Q: What does HSE06 (partly with r2SCAN force constants) + T-matrix and Boltzmann transport give for Pb_Si in β-silicon carbide (neutral charge state) (remark: the same calculation in r2SCAN missed its lab check; from a small supercell, whose images affect the defect strongly)?
A: The lattice thermal conductivity at 300 K for a defect concentration of 1 × 10¹⁷ cm⁻³ is 535 W/(m K), the κph (T = 300 K, n_def = 1 × 10¹⁸ cm⁻³) is 502 W/(m K), the lattice thermal conductivity κl (300 K, 1e19 defects/cm³) is 388 W/(m K) and the lattice thermal conductivity (LTC) with 1 × 10^20 defects/cm^3 at T = 300 K is 178 W/(m K).